Calculated properties

C₂Zr₃ (R3̄m) | r²SCAN+SOC | calculated band gap E_g: 0.00 eV
Ba₂Nb₅O₉ (P4/mmm), niobium-site tantalum (Ta_Nb) (5-fold site), 1/10 substitution | LDA | mean density of states in a window of roughly ±0.4 eV centred on E_F: 0.208 states/eV per atom
Co₂SnU₂ (P4/mbm), (100)-oriented surface, film thickness 7.2 Å | PBEsol | mean density of states in a window of roughly ±0.2 eV centred on E_F: 1.899 states/eV per atom | spin polarisation in the vicinity of the Fermi level: 47.05 % | maximum site-projected spin moment: 2.273 μB
K2NaCrF6 (Fm-3m) | HSE06 | calculated widest band gap in the vicinity of the Fermi level: 5.905 eV | calculated energy gap between occupied and unoccupied states: 5.905 eV | maximum site-projected spin moment: 2.573 μB